First-principles data

## triclinic Sn2PbSi3C4Ge2 (space group P1)
DFT (LDA) results
remark: doubtful: it includes the strain energy of another functional's geometry
mixing enthalpy with respect to Cm Sn3Si3C4Ge2 and Cm Pb3Si3C4Ge2: 30.06 meV/atom